crystal & symmetry & case & method & minimum Ir–Te interatomic distance in charge state -1 [angstrom] & Ir off-site displacement, q = -1 [angstrom] & minimum Ir–Te interatomic distance in charge state -2 [angstrom] & Ir off-site displacement, q = -2 [angstrom] \\
\hline
ZnTe & F-43m & Ir on Zn's site & DD-RSH-CAM & 2.56 & 0.29 & 2.54 & 0.19 \\